{"compound": "amorphous gallium zinc oxide with an atomic Ga:Zn ratio of 1:5", "system": "Zn atom (bonded to 4 O; to 3 O without the defect; 3.63 Å from the defect) at an O vacancy (charge +2; the missing O was bonded to 4 Zn; nearest metals Zn at 2.4 Å, Zn at 2.5 Å, Zn at 2.5 Å, Zn at 2.7 Å and Zn at 3.6 Å)", "method": "r2SCAN", "remark": "such values missed their lab check; a learned potential made the glass", "quadrupole coupling C_Q of ⁶⁷Zn [MHz]": 28.7, "field-gradient asymmetry η": 0.53}
{"compound": "gaseous ZnEt2(SMe2)", "system": "name: (dimethyl sulfide)diethylzinc", "method": "binary-encounter-Bethe (BEB) theory on Hartree-Fock orbitals with an ωB97M-V threshold", "remark": "not checked against measurements", "total electron-impact ionization cross section at 10 eV [Å²]": 0.519, "total electron-impact ionization cross section at 12 eV [Å²]": 1.35, "total electron-impact ionization cross section at 15 eV [Å²]": 3.58, "total electron-impact ionization cross section at 20 eV [Å²]": 8.74, "total electron-impact ionization cross section at 30 eV [Å²]": 16.3, "total electron-impact ionization cross section at 50 eV [Å²]": 22.5}
{"compound": "V in place of Nb at the 180° domain wall on (11-20) in R3c LiNbO3", "system": "the Y wall, charge 0, defect at (0.5, 0.5, 0.5) of the non-polar parent's rhombohedral cell, one defect per 82 Å² of wall", "method": "r2SCAN on r2SCAN+rVV10 geometries", "remark": "not checked against measurements", "binding energy to the wall (positive if they attract) [eV]": 0.006, "size of its energy difference between the two domains [eV]": 0.000}
{"compound": "aqueous Si–O scission in a Si(OH)3-OSi(OH)3 cluster used to model SiO2 (H2O as the attacking species, H2PO4⁻ as the assisting anion)", "system": "with 3 extra explicit water molecules and 1 M etchant, via an associative route", "method": "LC-ωPBE-D3(BJ)/SMD//B3LYP-D4", "remark": "this method missed its lab check", "Gibbs energy barrier at 25 °C (largest rise from the reactants or any minimum reached first) [kJ/mol]": 64.6, "log10 of the Eyring rate per bond in s⁻¹ (25 °C, 1 mol/L of etchant)": 1.5}
{"compound": "W segregated at the Σ5 (210)[001] symmetric tilt grain boundary in bcc Mo", "system": "one solute per 0.89 nm² of boundary area", "method": "RPBE", "remark": "only its sign in r2SCAN was checked against measurements", "Rice-Wang change in the work of separation per solute atom (negative if embrittling) (solute at its most stable site on either fracture surface) [eV]": 0.01}
{"compound": "bare (10-10) face of AlN", "system": "surface Al atom (bonded to 3 N, and to O of the adsorbate; level with the adsorbate-free surface's top heavy atom; Al-N 1.84 to 1.89 Å, Al-adsorbate O 1.83 Å) beside reacted acetic acid (split into C2H3O2 (on Al) and H (on N)), 1.08 nm⁻² coverage", "method": "r2SCAN on r2SCAN+rVV10 geometries", "remark": "other products may be lower", "Bader charge of Al (ground state) [e]": 2.43, "Bader charge of Al (with the core hole, counting its charge) [e]": 2.77}
{"compound": "aluminum- and cerium-doped Pca2_1 HfO2 with the two dopants on 6.25% and 3.12% of the cation sites respectively and 1.56% of the O sites vacant for charge compensation", "system": "no applied stress, one SQS realization with cell contents Hf29Al2CeO63", "method": "r2SCAN+rVV10", "remark": "not checked against measurements", "calculated band gap (counting any defect levels) [eV]": 1.96}
{"compound": "free pair of neutral rubidium and thallium atoms", "system": "lowest-energy state found, zero impact parameter, as a function of c.m. collision energy", "method": "scalar-relativistic LDA", "remark": "not checked against measurements", "distance of closest approach (at 300 eV) [Å]": 0.973, "distance of closest approach (at 1000 eV) [Å]": 0.722, "distance of closest approach (at 3000 eV) [Å]": 0.525}